| Compound | Case | Functional | Remark | Result |
|---|---|---|---|---|
| gaseous SeH(OiPr) | name: hydrido(isopropoxo)selenium | CCSD(T)//ωB97X-D3(BJ) | not checked against measurements | IP_vert 9.06 eV; adiabatic electron affinity EA_ad 0.56 eV; anion VDE 2.13 eV |
| gaseous Mo(MeCp)(CO) | name: carbonyl(methylcyclopentadienyl)molybdenum | PBE0-D3(BJ)//ωB97X-D3(BJ) | a ground state's spin is unsure | IP_vert 6.47 eV; IE_ad 6.24 eV |
| gaseous SiMe2I | name: iododimethylsilicon | ωB97M-V//ωB97X-D3(BJ) | not checked against measurements | IP_vert 7.52 eV; IE_ad 6.52 eV; vertical electron affinity 1.04 eV; adiabatic electron affinity EA_ad 1.90 eV; anion VDE 2.49 eV |
| gaseous GeEt2 | name: diethylgermanium | PBE0-D3(BJ)//ωB97X-D3(BJ) | not checked against measurements | IP_vert 7.86 eV; IE_ad 7.43 eV; vertical electron affinity 0.56 eV; adiabatic electron affinity EA_ad 0.67 eV; anion VDE 0.70 eV |
| gaseous YI | name: yttrium monoiodide | PBE0-D3(BJ)//ωB97X-D3(BJ) | not checked against measurements | IP_vert 6.20 eV; IE_ad 6.21 eV; adiabatic electron affinity EA_ad 0.99 eV |
| gaseous Ir(CNMe) | name: (methyl isocyanide)iridium | B2GP-PLYP-D3(BJ)//ωB97X-D3(BJ) | not checked against measurements | IP_vert 7.49 eV; IE_ad 7.47 eV |
| gaseous FeCpEt(CO) | name: carbonyl(cyclopentadienyl)(ethyl)iron | PBE0-D3(BJ)//ωB97X-D3(BJ) | not checked against measurements; a ground state's spin is unsure | IP_vert 6.77 eV; IE_ad 6.62 eV |
| gaseous InCl(NH2)2 | name: diamidochloroindium | ωB97M-V//ωB97X-D3(BJ) | not checked against measurements | IP_vert 9.66 eV; IE_ad 8.92 eV; vertical electron affinity 0.04 eV; adiabatic electron affinity EA_ad 1.09 eV; anion VDE 2.24 eV |
| gaseous CCl4 | name: carbon tetrachloride | B2GP-PLYP-D3(BJ)//ωB97X-D3(BJ) | - | IP_vert 11.34 eV |
| gaseous Se(NEtMe)(OH) | name: (ethylmethylamido)(hydroxo)selenium | B2GP-PLYP-D3(BJ)//ωB97X-D3(BJ) | not checked against measurements | IP_vert 8.51 eV; adiabatic electron affinity EA_ad 0.29 eV; anion VDE 1.83 eV |
| gaseous Rh(EtCp)(cod) | name: (1,5-cyclooctadiene)(ethylcyclopentadienyl)rhodium | PBE0-D3(BJ)//ωB97X-D3(BJ) | not checked against measurements | IP_vert 6.75 eV; IE_ad 6.35 eV |
| gaseous RhCl2Br | name: bromodichlororhodium | r2SCAN-D4//ωB97X-D3(BJ) | not checked against measurements; a ground state's spin is unsure | IP_vert 9.42 eV; IE_ad 9.14 eV; vertical electron affinity 2.87 eV; adiabatic electron affinity EA_ad 3.94 eV |
| gaseous Ir(PH3) | name: (phosphine)iridium | PBE0-D3(BJ)//ωB97X-D3(BJ) | not checked against measurements | IP_vert 7.42 eV; IE_ad 7.32 eV; vertical electron affinity 0.58 eV |
| gaseous SiF2(NCO) | name: difluoro(isocyanato)silicon | r2SCAN-D4//ωB97X-D3(BJ) | not checked against measurements | IP_vert 9.77 eV; IE_ad 8.41 eV; vertical electron affinity 1.46 eV; adiabatic electron affinity EA_ad 2.32 eV; anion VDE 3.17 eV |
| gaseous RhCp(CO)(SMe2) | name: carbonyl(cyclopentadienyl)(dimethyl sulfide)rhodium | B2GP-PLYP-D3(BJ)//ωB97X-D3(BJ) | not checked against measurements | IP_vert 6.72 eV; IE_ad 6.52 eV; adiabatic electron affinity EA_ad 0.03 eV; anion VDE 0.94 eV |
| gaseous Si(SiCl3)Cl2 | name: dichloro(trichlorosilyl)silicon | PBE0-D3(BJ)//ωB97X-D3(BJ) | not checked against measurements | IP_vert 8.61 eV; vertical electron affinity 2.11 eV; adiabatic electron affinity EA_ad 3.00 eV; anion VDE 3.70 eV |